HSE run on LiAgF4 (C2/c, #15) finished: theoretical least direct gap = 3.83 eV, density = 4.12 g/cm³, energy above competing phases = -56 meV/atom